Simulation summary

SnZrTe4 [Imma], (110) face, 11.2 Å thick film by HSEsol (remark: doubtful: this k-mesh is coarse for a metal) -> electron affinity 5.29 eV
cobalt tellurite [Pnma], (001) face, 10.5 Å thick film by HISS (remark: not the ground state) -> electron affinity 2.26 eV
Ca2Ti3O8 [C2/m], (110) surface, 5.2 Å film by r2SCAN+D3(BJ) -> electron affinity 3.60 eV
ordered Rb2Se0.5Te0.5 [R-3m], (11-20) face, 5.8 Å thick film by TM -> electron affinity 1.54 eV
barium metatantalate [C2/m], (110) face, 14.3 Å thick film by r2SCAN -> electron affinity 2.16 eV
KTlS [P21/m], (100) surface, 16.7 Å film by r2SCAN -> electron affinity 1.60 eV
TaOI2 [C2/m], sheet, 1 layer by r2SCAN+rVV10 -> electron affinity 4.02 eV
Zr2N2Se [P63/mmc], (10-11) face, 6.1 Å thick film by r2SCAN+rVV10 -> electron affinity 4.89 eV
HgCd2Se2Te [P3m1], (11-20) face, 6.6 Å thick film by r2SCAN -> electron affinity 4.01 eV
ordered Na0.8Li0.2I [Immm], (010) face, 12.7 Å thick film by r2SCAN -> electron affinity 1.67 eV
ordered In0.4Ga0.6P [I-4m2], (100) face, 7.9 Å thick film by PBEsol -> electron affinity 4.14 eV
double perovskite TiNiLa2O6, (010) face, 5.5 Å thick film by PBEsol -> electron affinity 3.90 eV
MgCd2SSe2 [Cmc21], (010) surface, 10.9 Å film by SCAN -> electron affinity 4.07 eV
KCsO [C2/m], (001) face, 6.8 Å thick film by LDA -> electron affinity 1.67 eV
lithium peroxide [P-6m2], (11-20) face, 9.3 Å thick film by LDA -> electron affinity 2.50 eV
Sn2VTi2S10 [C2/m], ultrathin sheet, 2L by HSEsol (remark: doubtful: this k-mesh is coarse for a metal) -> electron affinity 6.00 eV